{"formula": "gaseous GaCl2(OH)", "case": "name: dichloro(hydroxo)gallium", "xc": "ωB97M-V//ωB97X-D3(BJ)", "remark": "not checked against measurements", "vertical ionization energy [eV]": 11.97, "adiabatic ionization energy [eV]": 11.18, "vertical electron affinity [eV]": 0.18, "adiabatic electron affinity [eV]": 1.52, "anion vertical detachment energy [eV]": 2.89}
{"formula": "SnO2:Br (P42/mnm, 2.08% of the O sublattice, [Br] = 1.1×10²¹ cm⁻³)", "case": "periodic array of neutral dopants, at the undoped r2SCAN lattice, site symmetry m, no spin-orbit coupling", "xc": "TASK on r2SCAN geometries", "remark": "not checked against measurements; another form is close in energy, and other methods may prefer it", "dopant scattering potential for electrons (rms matrix element times cell volume, between states 0.65 Å⁻¹ apart and 1.50 eV from the band edge) [eV Å³]": 74}
{"formula": "an isolated pair of neutral Sb and Au atoms", "case": "lowest electronic state found, positive if the Au end is positive", "xc": "scalar-relativistic r2SCAN", "dipole moment (0.4 Å apart) [D]": -1.15, "dipole moment (0.45 Å apart) [D]": 2.43, "dipole moment (0.5 Å apart) [D]": 2.15, "dipole moment (0.6 Å apart) [D]": -1.25, "dipole moment (0.7 Å apart) [D]": -2.35, "dipole moment (0.8 Å apart) [D]": -2.76}
{"formula": "aqueous cleavage of the Si-N bond of SiF2-NH in the ring SiF2NH(SiH2NH)2 (a cluster model of silicon nitride) by water", "case": "associative pathway in pure water, 3 extra explicit H2O", "xc": "PBE0-D3(BJ)/SMD//B3LYP-D4", "remark": "this method missed its lab check", "Gibbs energy of the third intermediate relative to the separated reactants (adduct, 25 °C) [kJ/mol]": 4.4, "Gibbs energy of the fourth transition state relative to the separated reactants (Si-N breaks, 25 °C) [kJ/mol]": 9.8, "Gibbs energy of the product complex relative to the separated reactants (25 °C) [kJ/mol]": -35.2}
{"formula": "clean cobalt (0001) surface", "case": "reaction [C4H9S]* + Ru(EtCp)2 → EtCp* + [C4H9S]Ru(EtCp) (Ru(EtCp)2 = bis(ethylcyclopentadienyl)ruthenium) at a full inhibitor layer of butanethiol (bound by BuSH → C4H9S* + ½ H2; 6.1 per nm²), supercell area of 1.47 nm²", "xc": "r2SCAN+rVV10", "remark": "not checked against measurements; a structure isn't fully relaxed; a surface atom is drawn up, over an unknown barrier; an inhibitor lifts off the surface, over an unknown barrier; from a constrained structure, not a true saddle", "transition-state energy (relative to the separated reactants) [eV]": 6.52, "activation barrier (from the adsorbed state) [eV]": 7.02}
{"formula": "I substituting for one Ir atom at a depth of 1.8 Å in Ir(100)", "case": "off-site relaxation of I", "xc": "rev-vdW-DF2", "remark": "this method missed its lab check on pure metals; the real surface reconstructs, unlike this one; metastable, as the impurity lies over 1 eV lower away from the site", "substitution energy (I taken from gaseous HI minus ½ H2, Ir returned to solid Ir) [eV]": 3.63, "segregation energy (from the like site 3.8 Å deep, negative if this site is favored) [eV]": -0.72}
{"formula": "a-SiO2 with a Si-CH3 coverage of 4.1 nm⁻²", "case": "reaction Ru(tmm)(CO)3 → RuC7H6O3(CH3)* (in which the surface's Si-C bond parts, with what it took from the surface in brackets; Ru(tmm)(CO)3 = tricarbonyl(trimethylenemethane)ruthenium), supercell area of 1.45 nm²", "xc": "r2SCAN+rVV10", "remark": "not checked against measurements; may include the release of crowding strain; one patch of a glass that a learned potential made; the slab may have a lower form", "reaction energy (from the separated reactants to the adsorbed products) [eV]": 0.06}
{"formula": "gas-phase reaction Os(PF3)4 → Os(PF3)3 + PF3", "xc": "PBE0-D3(BJ)", "Os-P distance to the leaving ligand in the reactant [Å]": 2.237, "total Wiberg-Mayer bond order to the leaving ligand": 0.78, "relaxed force constant of the bond that breaks [N/m]": 236, "Bader charge on the leaving ligand in the reactant [e]": 0.02, "electronic dissociation energy to unrelaxed fragments [kJ/mol]": 265}
{"formula": "fluorinated α-Al2O3(0001), with 10.2 F per nm²", "case": "reaction Al* + 3 F* + SiI4(g) → Al vacancy + AlF2I(g) + SiFI3(g) at a top Al atom (originally bonded to 3 F and 3 O), in a rebuilt form of the surface, 1.37 nm² cell", "xc": "r2SCAN+rVV10", "remark": "this method missed its lab check on which materials etch; the starting site has a lower form; the surface has many rebuilt forms, and lower ones may exist", "overall reaction energy per atom removed [eV]": 4.48}
{"formula": "amorphous HfO2 with 6.7 OH per nm²", "case": "(2,4-dimethylpentadienyl)(ethylcyclopentadienyl)ruthenium adsorbed, 1.19 nm² cell", "xc": "rev-vdW-DF2//r2SCAN+rVV10", "remark": "not checked against measurements; one patch of a glass that a learned potential made", "molecular adsorption energy (negative if bound) [eV]": -1.15}
{"formula": "a free-standing (110) film of 8 cation layers cut from polar orthorhombic (Pca21) Hf0.5Zr0.5O2", "case": "polar axis c, Hf and Zr in alternate planes, 1×2 cell, bare", "xc": "PBEsol on r2SCAN+rVV10 geometries", "remark": "not checked against measurements", "surface energy (mean of both faces) [J/m²]": 1.6, "energy relative to the bulk monoclinic (P21/c) phase [meV per cation]": 512.6, "energy of the crystal that it was cut from relative to the bulk monoclinic (P21/c) phase [meV per cation]": 55.8, "magnitude of the difference between its faces' vacuum levels [eV]": 0.00}
{"formula": "Al-terminated Al3Ti(110) slab with Ge substituted at one Al site 4.0 Å below the surface", "xc": "r2SCAN+rVV10 on rescaled rev-vdW-DF2 geometries", "remark": "the same calculation in rev-vdW-DF2 missed its lab check on pure metals", "substitution energy (Ge taken from solid Ge, Al returned to solid Al) [eV]": -0.20}
{"formula": "wurtzite gallium nitride", "case": "Ga vacancy defect, charge -2, spin 1/2, about Cs symmetry, nucleus: Ga with 4 N at 1.94 to 1.96 Å, 4.74 Å from the atom with the most spin, mean of 2 alike", "xc": "PBEsol on HSE06 geometries", "quadrupole coupling eQVzz/h of ⁶⁹Ga [MHz]": 3.09, "net spin on the atom (in its Voronoi cell) [electrons]": 0.003}
{"formula": "copper", "sg": "Fm-3m", "case": "pair of substitutional fluorine (replacing copper) and interstitial hydrogen atoms, 108-site cell, 4.36 Å separation, no common host neighbours, H with 6 Cu neighbours", "xc": "r2SCAN", "change in the relaxation volume on pairing [Å³]": 0.3, "largest displacement of a host atom [Å]": 0.07, "Bader charge of F [e]": -0.75, "shortest F-Cu distance [Å]": 2.22, "displacement of F off the lattice site [Å]": 0.45, "Bader charge of H [e]": -0.28}
{"formula": "the bcc Mo(110) / 44.5 O atoms per nm² / bcc Mo(110) junction", "case": "listed from the bottom up, close-packed rows parallel", "xc": "LDA + Landauer transport", "remark": "the same calculation in r2SCAN missed its lab check on sharp joins of pure metals; an idealized interface; its magnetic state is unsure; a lower structure may exist", "specific resistance of one spin channel alone (spin up) [fΩ m²]": 12.5, "specific resistance of one spin channel alone (spin down) [fΩ m²]": 12.5}
{"formula": "amorphous phase of InGaZnO4 (3 K/ps quench)", "case": "O atom (neighbours Zn at 1.97 Å (which has 4 O), In at 2.17 Å (6 O), Zn at 2.22 Å (5 O), In at 2.26 Å (6 O); 2.48 Å from the defect) with the most spin in its sphere at interstitial H (charge 0; as H on metal; nearest metals Zn at 1.7 Å, Zn at 1.8 Å, Ga at 2.9 Å, Zn at 3.4 Å and Zn at 3.5 Å)", "xc": "r2SCAN", "remark": "a learned potential made the glass; this form is never the stable one in HSE06", "net s spin on the atom (in its PAW sphere) [electrons]": 0.005, "net p spin on the atom (in its PAW sphere) [electrons]": 0.183}